| formula | space group | functional | remark | bulk-to-shear modulus ratio | longitudinal wave velocity [km s⁻¹] | transverse wave speed c_T [km s⁻¹] | mean sound velocity v_m [km s⁻¹] | T_Debye [K] | minimal lattice thermal conductivity (k_min) [W/(m·K)] |
|---|---|---|---|---|---|---|---|---|---|
| Pt3CuAl2 | P4/mmm, tetragonal | DFT-r2SCAN | metallic, and in good metals electrons carry most of the heat | 2.87 | 4.65 | 2.27 | 2.55 | 315 | 0.88 |
| GeAsP | C2, monoclinic | r2SCAN+rVV10 | - | 1.28 | 3.72 | 2.30 | 2.54 | 257 | 0.54 |
| Y10Bi3Sb3 | P-62m, hexagonal | r2SCAN+rVV10 | metallic, and in good metals electrons carry most of the heat | 1.72 | 4.17 | 2.38 | 2.65 | 260 | 0.54 |
| SrMgAu2Si | I-4m2 | DFT-r2SCAN | metallic, and in good metals electrons carry most of the heat | 3.15 | 3.60 | 1.70 | 1.92 | 205 | 0.50 |
| La4PSe3 | Cmmm, orthorhombic | r2SCAN+rVV10 | metallic, and in good metals electrons carry most of the heat | 1.85 | 4.61 | 2.58 | 2.87 | 282 | 0.59 |
| Cu2PdF6 | C2/c, monoclinic | DFT-r2SCAN | - | 2.05 | 3.02 | 1.64 | 1.83 | 230 | 0.62 |
| La2Cu4Ga3Ge | P-4m2, tetragonal | DFT-r2SCAN | metallic, and in good metals electrons carry most of the heat | 2.27 | 4.50 | 2.37 | 2.65 | 300 | 0.74 |
| Ca2Mg | P4/mmm, tetragonal | DFT-r2SCAN | metallic, and in good metals electrons carry most of the heat | 1.61 | 5.03 | 2.93 | 3.25 | 295 | 0.56 |